Computed values

formula	system	theory	remark	C_Q(¹⁷O) [MHz]	electric field gradient asymmetry parameter
a-InGaZnO$_4$ (low density, 5.53 g/cc)	O atom (bonded to 1 In and 2 Zn; 3.50 Å from the defect) at interstitial H (charge -1; as H on metal; nearest metals Zn at 1.6 Å, Zn at 1.7 Å, Zn at 2.5 Å, Zn at 2.9 Å and Zn at 3.1 Å)	r²SCAN	such values missed their lab check; a learned potential made the glass; usually not the lowest form at this charge; includes a lasting rearrangement of the glass	4.99	0.25